At the r2SCAN meta-GGA level, ordered In<sub>0.25</sub>Ga<sub>0.25</sub>Al<sub>0.5</sub>As<sub>0.5</sub>Sb<sub>0.5</sub> (space group Pm) (biaxially strained by -2.4% in the (001) plane) shows an elastic strain energy of 12.63 meV per atom and an average in-plane stress (tensile positive) of -3.158 GPa.

According to SevenNet-l3i5 (machine-learned potential), zinc telluride (biaxially strained by -1% in the (110) plane) has an elastic strain energy of 1.575 meV per atom and an average in-plane stress (tensile positive) of -0.859 GPa.

At the PET-OMat-S (machine-learned potential) level, SnHfSrBaO<sub>6</sub> (space group F-43m) (+1.5% axial strain in the [110] direction) shows an elastic strain energy of 2.219 meV per atom and a uniaxial tensile stress (negative in compression) of 3.268 GPa.

According to PBE+D3(BJ), ordered In<sub>0.5</sub>Ga<sub>0.5</sub>Se<sub>0.75</sub>Te<sub>0.25</sub> (space group P3m1) (+3.38% [11-20]/[1-100] shear strain) has an elastic strain energy of 2.121 meV per atom and a τ<sub>shear</sub> of 0.764 GPa.

At the DFT (PBE) level, GeSc<sub>2</sub>Se<sub>2</sub>Te<sub>2</sub> (space group I-4m2) (biaxially strained by -1.6% in the (001) plane) shows an elastic strain energy of 7.074 meV per atom and an average in-plane stress (tensile positive) of -2.557 GPa.

At the MACE-MPA-0 (machine-learned potential) level, Sn<sub>2</sub>HfSiO<sub>8</sub> (space group Cmmm) (+3% equibiaxial strain in (001), other strain components zero) shows an elastic strain energy of 23.20 meV per atom and an average in-plane stress (tensile positive) of 9.927 GPa.

At the DFT (PBEsol) level, Co2PtNi (space group C2/m) (+3.6% biaxial strain in the (001) plane) (remark: doubtful) shows an elastic strain energy of 30.69 meV per atom.

According to MACE-MPA-0 (machine-learned potential), Al<sub>4</sub>YPr (space group F-43m) (biaxially strained by +1% in the (001) plane) has an elastic strain energy of 1.920 meV per atom and an average in-plane stress (tensile positive) of 1.433 GPa.

At the r2SCAN+D3(BJ)-ATM level, ordered Al<sub>0.5</sub>Ga<sub>0.5</sub>VSe<sub>4</sub> (space group C2) (biaxially strained by -0.75% in the (001) plane) (remark: doubtful: it includes the strain energy of another functional's geometry) shows an elastic strain energy of 2.090 meV per atom.

According to revPBE, MgZnTe2 (space group P3m1) (+3% biaxial strain in the (11-20) plane) has an elastic strain energy of 12.03 meV per atom and an average in-plane stress (tensile positive) of 1.903 GPa.

At the MACE-MPA-0 (machine-learned potential) level, Ni<sub>5</sub>Ru<sub>3</sub>Ge<sub>2</sub>Si<sub>2</sub> (space group P3m1) (biaxially strained by +0.8% in the (0001) plane) shows an elastic strain energy of 1.896 meV per atom and an average in-plane stress (tensile positive) of 3.061 GPa.

At the DFT (PBEsol) level, In<sub>3</sub>PAs<sub>2</sub> (space group Pmm2) (biaxially strained by +2% in the (001) plane) shows an elastic strain energy of 4.677 meV per atom and an average in-plane stress (tensile positive) of 1.396 GPa.

According to MACE-MPA-0 (machine-learned potential), WTiO4 (space group Cmmm) (+0.5% uniaxial strain along [001]) (remark: doubtful: it relaxed to a cell whose proportions differ from the given one's by over 8%) has an elastic strain energy of 0.195 meV per atom and a uniaxial tensile stress (negative in compression) of 1.039 GPa.

At the PET-OMAD-S (machine-learned potential) level, C15 Ir<sub>2</sub>La (biaxially strained by -4.5% in the (001) plane) shows an elastic strain energy of 55.68 meV per atom and an average in-plane stress (tensile positive) of -12.00 GPa.

According to MACE-MPA-0 (machine-learned potential), SrSnS3 (space group Pnma) (+4.5% uniaxial strain along [100], other dimensions held) has an elastic strain energy of 6.476 meV per atom and a uniaxial tensile stress (negative in compression) of 2.068 GPa.

At the PET-OMAD-S (machine-learned potential) level, NiTa<sub>3</sub>Si<sub>4</sub> (space group Pm) (-4.5% equibiaxial strain in (001), other strain components zero) shows an elastic strain energy of 96.39 meV per atom and an average in-plane stress (tensile positive) of -26.63 GPa.

According to r2SCAN meta-GGA, ordered Cd<sub>0.8</sub>Hg<sub>0.2</sub>Se (space group I-4m2) (biaxially strained by +2% in the (100) plane) has an elastic strain energy of 5.172 meV per atom and an average in-plane stress (tensile positive) of 1.532 GPa.

According to r2SCAN meta-GGA, Zn4S3Te (space group Cm) (-3% biaxial strain in the (001) plane) has an elastic strain energy of 15.10 meV per atom and an average in-plane stress (tensile positive) of -3.712 GPa.

According to SevenNet-l3i5 (machine-learned potential), ordered CrW<sub>0.5</sub>Mo<sub>0.5</sub>N<sub>2</sub> (space group P3m1) (biaxially strained by -1% in the (0001) plane) has an elastic strain energy of 3.821 meV per atom and an average in-plane stress (tensile positive) of -6.718 GPa.

According to SCAN, ordered PbS<sub>0.5</sub>Se<sub>0.5</sub> (space group P4/mmm) (biaxially strained by +1.2% in the (001) plane) has an elastic strain energy of 3.171 meV per atom and an average in-plane stress (tensile positive) of 1.613 GPa.

According to PET-MAD-S 1.6 (machine-learned potential), Sc2GaN3 (space group P-3m1) (+2.4% biaxial strain in the (0001) plane, other dimensions held) has an elastic strain energy of 20.41 meV per atom and an average in-plane stress (tensile positive) of 12.09 GPa.

According to MACE-MPA-0 (machine-learned potential), zinc aluminate spinel (space group Fd-3m) (-1.6% axial strain in the [001] direction) has an elastic strain energy of 1.350 meV per atom and a uniaxial tensile stress (negative in compression) of -2.732 GPa.

At the PET-MAD-S 1.6 (machine-learned potential) level, ordered Ba<sub>0.5</sub>Ca<sub>0.5</sub>NbO<sub>3</sub> (space group P4/mmm) (+1.5% axial strain in the [100] direction) shows an elastic strain energy of 2.660 meV per atom and a uniaxial tensile stress (negative in compression) of 4.229 GPa.

At the r2SCAN meta-GGA level, B20 SnRh (-0.5% axial strain in the [110] direction) shows an elastic strain energy of 0.249 meV per atom and a uniaxial tensile stress (negative in compression) of -0.846 GPa.

At the MACE-MPA-0 (machine-learned potential) level, orthorhombic tridymite (silica) (space group C222<sub>1</sub>) (-1% axial strain in the [001] direction) shows an elastic strain energy of 0.304 meV per atom and a uniaxial tensile stress (negative in compression) of -0.635 GPa.

According to PET-OMAD-S (machine-learned potential), In4GaAlP6 (space group Cm) (+3.38% shear strain between [001] and [010]) has an elastic strain energy of 1.833 meV per atom and a τ<sub>shear</sub> of 0.726 GPa.

According to DFT-LDA, Ti<sub>2</sub>LaKO<sub>6</sub> (space group P4/mmm) (biaxially strained by -3% in the (100) plane) has an elastic strain energy of 31.60 meV per atom and an average in-plane stress (tensile positive) of -15.31 GPa.

According to DFT (PBEsol), ordered Pb<sub>3</sub>P<sub>0.5</sub>As<sub>1.5</sub> (space group R-3m) (+1.5% equibiaxial strain in (0001), other strain components zero) has an elastic strain energy of 3.934 meV per atom and an average in-plane stress (tensile positive) of 1.279 GPa.

At the MACE-MPA-0 (machine-learned potential) level, Mg3Sb2As2P2 (space group Cmm2) (+0.5% uniaxial strain along [010]) shows an elastic strain energy of 0.068 meV per atom and a uniaxial tensile stress (negative in compression) of 0.162 GPa.

According to r2SCAN meta-GGA, In3As2Sb (space group P1) (+2.25% biaxial strain in the (010) plane) has an elastic strain energy of 9.773 meV per atom and an average in-plane stress (tensile positive) of 2.237 GPa.

At the MACE-MPA-0 (machine-learned potential) level, SnTi<sub>2</sub>Pb<sub>3</sub>O<sub>9</sub> (space group Pm) (+0.8% axial strain in the [010] direction) shows an elastic strain energy of 0.330 meV per atom and a uniaxial tensile stress (negative in compression) of 0.901 GPa.

At the SevenNet-l3i5 (machine-learned potential) level, Sn2GeSiO8 (space group Pm) (+1.5% biaxial strain in the (001) plane) shows an elastic strain energy of 4.510 meV per atom and an average in-plane stress (tensile positive) of 4.486 GPa.